Calculated properties

amorphous In-Zn mixed oxide with a molar In-to-Zn ratio of 1:2, O atom (bonded to 1 In and 3 Zn; 3.44 Å from the defect) at an O vacancy (charge +2; the missing O was bonded to 2 In and 2 Zn; nearest metals Zn at 2.3 Å, Zn at 2.3 Å, In at 2.7 Å, In at 3.0 Å and Zn at 3.0 Å); r2SCAN (remark: such values missed their lab check; a learned potential made the glass); quadrupole coupling C_Q of ¹⁷O: -2.16 MHz; field-gradient asymmetry η: 0.43
the reaction Ni(CH3)Cl* → NiCl* + CH3* on Al-terminated Ni2Al3(10-11); harmonic transition-state theory on r2SCAN+rVV10//rev-vdW-DF2 (remark: the same calculation in rev-vdW-DF2 missed its lab check on barriers; the saddle has no imaginary mode on a rigid slab); log10 of the forward rate constant in s⁻¹ (200 °C): 9.1; log10 of the forward rate constant in s⁻¹ (300 °C): 9.7; log10 of the forward rate constant in s⁻¹ (400 °C): 10.1; log10 of the backward rate constant in s⁻¹ (300 °C, per site at unit coverages): 6.9
Si_Zr in a-ZrB2, site-averaged; PBEsol on r2SCAN geometries (remark: not checked against measurements; a learned potential made the glass; some hops differ from the host atom's; only 2 sites gave a value; sites were chosen for an easy hop of the host's atom); activation energy of the vacancy hop relative to Zr's own (barrier difference less binding): -0.73 eV
WSe2 (space group P63/mmc, hexagonal), polytype 2H, tensile axis [10-10], other σij = 0; r2SCAN+rVV10; distance between the W-Se neighbours that the load stretches most (at 27.5% tensile strain): 2.899 Å; distance between the W-Se neighbours that the load stretches most (at 30% tensile strain): 2.961 Å; distance between the W-Se neighbours that the load stretches most (at 32.5% tensile strain): 3.036 Å
zinc-blende GaAs, point defect Ir_Ga, charge +1, spin 1/2, about C3v symmetry, nucleus: Ga with 4 As at 2.45 to 2.46 Å, 7.97 Å from the atom with the most spin, mean of 3 alike; PBEsol on HSE06 geometries (remark: sensitive to the k-mesh; rough, as it's sensitive to the k-mesh; the isotropic part lacks core polarization); isotropic ⁶⁹Ga hyperfine coupling a: 31.7 MHz; axial ⁶⁹Ga hyperfine coupling b (A∥ = a + 2b): 1.34 MHz
c-BN, (Fe_B + Va_B) complex, minimum-energy geometry along the jump path; r2SCAN (remark: not checked against measurements); relaxation volume (charge -3, Fermi level at the valence band top): 10.3 Å³; relaxation volume (charge -3, Fermi level at the conduction band bottom): 8.7 Å³
cubic ZnS, point defect Cr_Zn, spin-polarized, total moment 4 μB at charge state 0 and 5 μB at charge state -1; DD-r2SCAN; mass-weighted displacement ΔQ between the charge states (0/-1): 2.17 amu^½ Å; largest displacement of an atom between the charge states (0/-1): 0.09 Å
amorphous InGaZnO4 with 6.9 OH per nm², band of the bend of OH bonded to Ga and In (one mode per cell) at the reacting site after the step O-H* + Si2Cl6 → O-Si(SiCl3)Cl2* + HCl (SiCl3 = trichlorosilyl), 1.2 nm² cell; PBEsol (remark: not checked against measurements; one small patch, and a learned potential made the glass; the product may have lower forms; rough, from few k-points); infrared intensity (per cell, summed over both in-plane directions): 240 km/mol
CdTe (space group F-43m) doped with 4.5×10²⁰ cm⁻³ Li occupying 3.12% of the Cd sublattice, periodic impurity array (q = 0), undoped r2SCAN+rVV10 latt. params., w/o SOC; r2SCAN (remark: not checked against measurements); number of free holes per dopant: 1
amorphous In-Zn mixed oxide with a molar In-to-Zn ratio of 2:1, O atom (bonded to 2 In and 2 Zn; 2.75 Å from the defect) at an O vacancy holding one H (charge -1; as H on metal; the missing O was bonded to 2 In and 2 Zn; nearest metals Zn at 2.1 Å, Zn at 2.2 Å, In at 2.5 Å, In at 2.5 Å and In at 3.2 Å); r2SCAN (remark: not checked against measurements; a learned potential made the glass; the structure isn't a minimum in HSE06; it may ionize in a larger cell; metals trap two of the electrons, and in HSE06 such forms are almost never as stable as charge +1; includes a lasting rearrangement of the glass; without the cell's charged background, about 0.2 eV higher per unit of positive charge; with the core hole its sign may differ); initial-state O 1s binding-energy shift (relative to its element's mean in the defect-free film): 0.09 eV; initial-state O 1s binding-energy shift (relative to the same atom without the defect): 0.10 eV
Ruddlesden-Popper Ca5Sn4O13, stress-free, space group Cmc21; PBEsol (remark: not checked against measurements); lowest zone-center optical phonon (44-atom cell, no LO-TO splitting): 63 cm-1; highest zone-center optical phonon (44-atom cell, no LO-TO splitting): 686 cm-1
AlH(CH3)2* → AlH(CH3)* + CH3* on CH3-precovered (7.5 nm⁻²) Al/Ni-terminated NiAl(110), A = 0.94 nm²; rev-vdW-DF2 (remark: this method missed its lab check on clean surfaces' barriers; the layer rearranges into a lower form than its reference; the barrier may be far too high, as the path may not begin at the reactant's lowest pose; counts from the reactant's rearranged layer; the top may be too high, as its layer is in a higher form than the reactant's); reverse activation barrier from the separately adsorbed products: 1.02 eV
aqueous conversion of [Mo(C6H6O7)(OH)2(H2O)] (distorted octahedral, triplet, ligand bound by 1 alcohol OH and 2 carboxyl O, protonated at carboxyl O and coordinated alcohol O) to [MoO(C6H6O7)(H2O)2] (octahedral, singlet, ligand bound by 1 alcohol O and 2 carboxyl O, protonated at carboxyl O ×2), balanced by liquid water; ligand, in any protonation state: citrate; LC-ωPBE-D3(BJ)/SMD//B3LYP-D4 with no outer waters (remark: not checked against measurements); standard Gibbs energy change at 25 °C: 20.6 kJ/mol
reaction 3 WO2Cl2(g) + 2 CH3CH2I(g) → W(s) + 2 WOCl3(g) + 4 CO(g) + 4 H2(g) + 2 HI(g); ωB97M(2) with measured sublimation enthalpies (remark: the same calculation in ωB97M-V missed its lab check); reaction enthalpy at 298 K: 8.21 eV
amorphous 4:1:1 indium-gallium-zinc oxide, In atom (bonded to 5 O; 3.24 Å from the defect) at an O vacancy (charge +2; the missing O was bonded to 2 In and 1 Ga; nearest metals In at 2.5 Å, Ga at 2.6 Å, In at 2.6 Å, In at 3.2 Å and In at 3.5 Å); r2SCAN (remark: not checked against measurements; a learned potential made the glass; without the cell's charged background, about 0.2 eV higher per unit of positive charge; with the core hole its sign may differ); initial-state In 1s binding-energy shift (relative to its element's mean in the defect-free film): -0.14 eV; initial-state In 1s binding-energy shift (relative to the same atom without the defect): -0.04 eV
planar-constrained hexagonal h-AlN doped with Zr on 6.25% of cation sites and charge-balanced by 2.08% cation vacancies, Al44Zr3N48 SQS supercell, one configuration, coherent with wurtzite (0001) at -1% biaxial strain; PBEsol (remark: not checked against measurements); energy relative to the wurtzite film: 358.6 meV per formula unit
gaseous Hnacnac, name: N,N'-dimethyl-2,4-pentanediimine (enamine); G0W0@ωB97X-D3(BJ)//ωB97X-D3(BJ) (remark: not checked against measurements); binding energy of occupied level 24 (counted from the highest, with levels of like energy grouped): 28.7 eV
SnCl2 + GeH4 → SnHCl + GeH3Cl (gas-phase ligand exchange); ωB97X-D3(BJ); reaction entropy at 298 K and 1 bar: 15.4 J/(mol K); zero-point contribution to the reaction enthalpy: -2.1 kJ/mol
polar orthorhombic (Pca21) HfO2 with Y on 3.12% of the cation sites and H on 1.56% of the anion sites, stress-free, one quasi-random Hf31YO63H cell, uniform polarization reversal through the tetragonal structure; PBEsol (remark: the same calculation in r2SCAN+rVV10 missed its lab check; real films switch at far lower fields); intrinsic coercive field from the path's steepest slope (forward): 16.6 MV/cm; intrinsic coercive field from the path's steepest slope (backward): 16.3 MV/cm
amorphous In-Zn mixed oxide with a molar In-to-Zn ratio of 1:5, O atom (neighbours Zn at 1.96 Å (which has 4 O), Zn at 2.00 Å (5 O), In at 2.16 Å (6 O), In at 2.18 Å (6 O)), quenched sample no. 1, free of defects, convolved with a 1 eV broadening function, energies calibrated on the observed peak of ZnO; LAK with a full core hole on r2SCAN geometries (remark: not checked against measurements; a learned potential made the glass); peak cross-section of the O K-edge absorption (1st of 2 peaks): 0.78 Mb; peak cross-section of the O K-edge absorption (2nd of 2 peaks): 0.87 Mb
H interstitial (H_i) near the interface, nitrided SiO2 on 4H-SiC polar faces, defect 0.2 Å deep in amorphous SiO2 from interface no. 2, nitridated SiO2 on the C face of (000-1) 4H-SiC, bonding to 1 N at net charge +1 and 1 C at -1; HSE06 (remark: one site in one model; its rebonding leaves an atom further out short of a bond); net spin moment (charge state -1): 0.00 μB; length of the H atom's shortest bond, to C (charge state -1): 1.092 Å; intrinsic atomic orbital (IAO) charge of the H atom (charge state -1): 0.20 e
amorphous Ga-Zn oxide (Ga:Zn = 1:1), Ga atom (bonded to 4 O; 3.53 Å from the defect) (the lower in shift of 2 such) at an O vacancy with one H 2.4 Å away (charge -1; as H on metal; the missing O was bonded to 1 Ga and 2 Zn; the metals nearest to the vacant site are Ga at 1.4 Å, Zn at 1.6 Å, Zn at 1.7 Å, Ga at 3.3 Å and Ga at 3.4 Å); r2SCAN (remark: not checked against measurements; a learned potential made the glass; metals trap two of the electrons; without the cell's charged background, about 0.2 eV higher per unit of positive charge; with the core hole its sign may differ); initial-state Ga 1s binding-energy shift (relative to its element's mean in the defect-free film): 0.09 eV; initial-state Ga 1s binding-energy shift (relative to the same atom without the defect): 0.13 eV
dissociation of adsorbed SiH3Cl into adsorbed SiH2Cl and adsorbed H on the Si-terminated (011) surface of IrSi (b < a < c setting) precovered with 8.9 Cl per nm², A = 1.57 nm²; harmonic transition-state theory on rev-vdW-DF2 (remark: this method missed its lab check on clean surfaces' barriers; the saddle has no imaginary mode on a rigid slab; any barrier to entering the layer is left out; DFT didn't follow the whole path); log10 of the reaction probability per collision from the gas (300 °C, if the layer doesn't block it): -6.7
amorphous In-Ga oxide (In:Ga = 1:1), In atom (bonded to 5 O; to 6 O without the defect; 2.25 Å from the defect) at an O vacancy (charge 0; the missing O was bonded to 3 In and 1 Ga; nearest metals In at 1.7 Å, Ga at 1.8 Å, In at 2.2 Å, In at 2.6 Å and Ga at 3.0 Å); HSE06 on r2SCAN geometries (remark: such values missed their lab check, which had only other elements; a learned potential made the glass; the sign means little, as η is near 1); quadrupole coupling C_Q of ¹¹⁵In: -241 MHz